## reconstructed bare β-Si3N4(0001), one impact of a neutral 25 eV O atom, incidence angle 0° from the normal, aimed 0.1 Å from the highest Si, line passing an Si (0.6 Å below the top) at 0.10 Å and an N (at the top) at 1.66 Å, 0 K, depths below the host's topmost atom, negative if above
r2SCAN molecular dynamics results
remark: one trajectory, not a mean
distance of the incident particle from the nearest target atom 0.5 fs into the simulation: 3.27 angstrom
distance of the incident particle from the nearest target atom 4.1 fs into the simulation: 2.74 angstrom
distance of the incident particle from the nearest target atom 7.7 fs into the simulation: 2.16 angstrom
distance of the incident particle from the nearest target atom 11.3 fs into the simulation: 1.52 angstrom
distance of the incident particle from the nearest target atom 14.9 fs into the simulation: 1.07 angstrom
distance of the incident particle from the nearest target atom 18.8 fs into the simulation: 1.54 angstrom

## ruthenium (Ru) [Fm-3m], under equibiaxial tensile strain in the (110) plane, relaxed along the normal
r2SCAN meta-GGA results
remark: past the first instability in r2SCAN
minimum phonon frequency over q-points commensurate with a small supercell at a biaxial strain of 4% (excluding acoustic modes at Γ, imaginary given as negative): -2.30 THz
minimum phonon frequency over q-points commensurate with a small supercell at a biaxial strain of 8% (excluding acoustic modes at Γ, imaginary given as negative): -4.66 THz
minimum phonon frequency over q-points commensurate with a small supercell at a biaxial strain of 12% (excluding acoustic modes at Γ, imaginary given as negative): -5.71 THz

## S on 1L 1T-ZrS2 (one adsorbed atom)
transition-state theory on PBEsol with r2SCAN+rVV10's prefactor results
remark: the same calculation in r2SCAN+rVV10 missed its lab check on barriers
single-path hopping rate in the most favorable direction at 25 °C: 47000 s⁻¹
single-path hopping rate in the most favorable direction at 100 °C: 2.2e+06 s⁻¹
single-path hopping rate in the most favorable direction at 250 °C: 1.8e+08 s⁻¹
single-path hopping rate in the most favorable direction at 400 °C: 2.1e+09 s⁻¹

## amorphous oxide of Ga and Zn in the atomic ratio 1:1, Zn atom (bonded to 4 O at 1.88 to 2.20 Å), pristine structure from quench run 8
r2SCAN meta-GGA results
remark: such values missed their lab check; a learned potential made the glass
⁶⁷Zn C_Q: 31.0 MHz
asymmetry parameter η of the electric field gradient tensor: 0.48

## an Al vacancy near the interface of pseudomorphic Al0.25Ga0.75N on GaN(0001), 6.1 Å into the Al0.25Ga0.75N from interface 2, the N face, (000-1), of GaN against Al0.25Ga0.75N, at a site bonded to 4 N
TASK results
remark: one site in one model; the defect moves or rebonds away from this site; the same calculation in HSE06 missed its lab check
defect effective U parameter centered on charge state +3: 1.23 eV

## bare Co(0001), F atom (bonded to W, and to Co of the surface; F-W 1.99 Å, F-surface Co 2.09 Å; one of 2 alike) of intact adsorbed WF6, coverage 1.19 per nm²
r2SCAN ΔSCF on r2SCAN+rVV10 geometries results
remark: its lab check passed, but had no case like this; partly dissociated, with a bond stretched by over 18%
F 1s binding energy (referenced to the Fermi level, calibrated to one measured line): 683.97 eV

## low-cristobalite SiO2(101) (single-silanol coverage: 4.9 nm⁻²), band of the Si-O stretch of OH bonded to Si (mixed with the bend of OH bonded to Si; motion of the slab's own bonds; the lower in wavenumber of 2 such; 3 modes per cell) at the reacting site before the step Sn-O-H* + HfCl4 → Sn-O-HfCl3* + HCl (earlier: SnCl4 binds at O-H and loses Cl as HCl, then H2O replaces the grafted group's Cl with OH, releasing HCl (three times)), cell area 1.6 nm²
r2SCAN+rVV10 results
mean bond distance of the stretching bonds: 1.625 angstrom
Cartesian force constant of the bonded pair projected onto the bond axis: 27.0 eV/Å²
contrib. of named motion to band: 47 %

## amorphous In-Ga-Zn oxide (In:Ga:Zn = 1:2:1), H atom (of a hydroxyl; nearest O at 0.989 and 1.75 Å; its O has Zn at 2.02 Å (which has 4 O), In at 2.22 Å (6 O), In at 2.28 Å (6 O)) at interstitial H (charge -1; as a hydroxyl; nearest metals Zn at 2.3 Å, Ga at 2.6 Å, In at 2.7 Å, In at 2.7 Å and In at 2.8 Å)
HSE06 on r2SCAN geometries results
remark: such values missed their lab check, which had only other elements; a learned potential made the glass; metals trap two of the electrons, and in HSE06 such forms are almost never as stable as charge +1; includes a lasting rearrangement of the glass
quadrupolar coupling C_Q(²H): 0.220 MHz
asymmetry parameter η of the electric field gradient tensor: 0.06

## amorphous multicomponent oxide with In, Ga and Zn cations in a mole ratio of 3:1:1, In atom (with a share of the trapped electrons; neighbours O at 2.13, 2.19, 2.21 and 2.24 Å; nearest metal In at 2.80 Å; 3.03 Å from the defect) at interstitial H (charge -1; as a hydroxyl; nearest metals Zn at 2.3 Å, In at 2.4 Å, In at 2.5 Å, In at 3.0 Å and In at 3.2 Å)
LAK ΔSCF on r2SCAN geometries results
remark: not checked against measurements; a learned potential made the glass; it may ionize in a larger cell; metals trap two of the electrons, and in HSE06 such forms are almost never as stable as charge +1; without the cell's charged background, about 0.2 eV higher per unit of positive charge
In 3d XPS binding energy shift vs. the mean over In atoms in the defect-free film: -0.10 eV

## 3C-silicon carbide, sulfur diffusing interstitially, path: the lowest for long-range travel, charge 0
HSE06 hybrid DFT results
remark: depends on the cell's size; not checked against measurements
lowest eigenvalue of the saddle-point elastic dipole tensor relative to the orientation-averaged ground state (positive for lattice expansion): -15.0 eV
ΔP2 (ΔP1 ≤ ΔP2 ≤ ΔP3), principal values of the saddle-point elastic dipole minus the orientation-averaged ground-state dipole, positive = expansive: 8.2 eV
highest principal value of the activation elastic dipole tensor (saddle point minus orientation-averaged ground state, positive for expansion): 10.0 eV

## Si2N2O [Cmc21], S migration by the interstitial mechanism, path: the lowest for long-range travel along one line, charge -2
DFT (PBEsol) results
remark: not checked against measurements
lowest eigenvalue of the saddle-point elastic dipole tensor relative to the orientation-averaged ground state (positive for lattice expansion): -7.3 eV
ΔP2 (ΔP1 ≤ ΔP2 ≤ ΔP3), principal values of the saddle-point elastic dipole minus the orientation-averaged ground-state dipole, positive = expansive: 1.8 eV
highest principal value of the activation elastic dipole tensor (saddle point minus orientation-averaged ground state, positive for expansion): 5.1 eV

## scandium nitride (ScN) [Fm-3m], shear plane (111), shear direction [11-2], remaining stresses zero
r2SCAN meta-GGA results
remark: past the first instability in r2SCAN
strain energy at 10.5% shear strain: 64.1 meV atom⁻¹
strain energy at 14% shear strain: 113.3 meV atom⁻¹
strain energy at 17.5% shear strain: 174.8 meV atom⁻¹
strain energy at 21% shear strain: 247.2 meV atom⁻¹
strain energy at 24.5% shear strain: 328.5 meV atom⁻¹
strain energy at 28% shear strain: 418.1 meV atom⁻¹